DFT results

| formula | theory | interfacial energy γ [J m-2] |
|---|---|---|
| Ti2AlC on ZnO(000-1) | r²SCAN | -3.48 |